Simulation summary

Task: estimate the PBEsol result for Ge replacing Ga (next to 4 As) in Ga$_2$In$_2$As$_3$Sb in Pmm2 (1 in 8) (remark: doubtful: the k-mesh, or the interpolation on it, may be too coarse).
Answer: substitution energy E$_{sub}$ 0.9 eV

Q: What does PBEsol give for Cl replacing S (next to 1 Ag, 1 Sc and 2 Sn) in SnAgScS$_4$ in Imma (1 in 16)?
A: The substitution energy E$_{sub}$ is -0.7 eV.

Q: What does PET-MAD-S 1.6 (machine-learned potential) give for Ba replacing K in AlLiK$_2$H$_6$ in Fm-3m (1 in 8)?
A: The substitution energy E$_{sub}$ is -1.2 eV.

Task: estimate the r2SCAN result for Bi substituting for Sn (site 2 of 3) in La2Pt3AgSn4 in P-4m2 (1 in 16).
Answer: substitution energy E$_{sub}$ 0.9 eV

Q: What does r2SCAN give for a S-on-P substitution in ordered Ba$_{0.5}$Sr$_{0.5}$AgP in P$\bar{3}$m1 (site fraction 1/8)?
A: The substitution energy E$_{sub}$ is -0.4 eV.

Task: estimate the PBEsol result for Ga substituting for Al (site 4 of 4) in Mo3Al8 in C2/m (1 in 24).
Answer: substitution energy E$_{sub}$ 0.1 eV

Task: estimate the PBEsol result for Hf replacing vanadium in Cu3Au-type Ir$_3$V (1 in 8).
Answer: substitution energy E$_{sub}$ -1.1 eV

Q: What does rMS-RPBEl give for Sn replacing Ga (site 1 of 3) in Ga$_4$InPt$_3$La$_2$ in C222 (1 in 12) (remark: doubtful: it includes the strain energy of another functional's geometry)?
A: The substitution energy E$_{sub}$ is 0.2 eV.

Q: What does r2SCAN give for P replacing Te in Bi$_3$Pt$_2$Te in P-3 (1 in 6)?
A: The substitution energy E$_{sub}$ is 0.6 eV.

Task: estimate the r2SCAN result for Zr replacing Pt (10-fold site) in Pt$_3$Ge$_2$ in Cmcm (1 in 18).
Answer: substitution energy E$_{sub}$ -0.8 eV

Q: What does PBEsol give for Ir replacing In in delafossite silver indium oxide (1 in 7)?
A: The substitution energy E$_{sub}$ is 2.6 eV.

Task: estimate the MACE-MPA-0 (machine-learned potential) result for Zr replacing Sc in AlFe$_3$Sc$_2$ in P6$_3$/mmc (1 in 12).
Answer: substitution energy E$_{sub}$ 0.0 eV

Task: estimate the r2SCAN result for Ti replacing vanadium in lanthanum vanadate in P2$_1$/c (1 in 4) (remark: doubtful: two programs disagree under PBEsol).
Answer: substitution energy E$_{sub}$ 1.4 eV

Q: What does LDA give for Cl replacing S (site 1 of 2) in Y$_4$CS$_3$ in I4/mmm (1 in 12) (remark: doubtful: it includes the strain energy of another functional's geometry)?
A: The substitution energy E$_{sub}$ is 1.0 eV.

Task: estimate the AM05 result for Sb replacing Sn (site 1 of 3) in Sn$_3$Ge$_{13}$ in Cm (1 in 6) (remark: doubtful: it includes the strain energy of another functional's geometry).
Answer: substitution energy E$_{sub}$ 0.1 eV

Q: What does PET-MAD-S 1.6 (machine-learned potential) give for In replacing Zn (7-fold site) in Zn$_6$La$_2$Ge$_3$ in P-62m (1 in 18)?
A: The substitution energy E$_{sub}$ is 0.4 eV.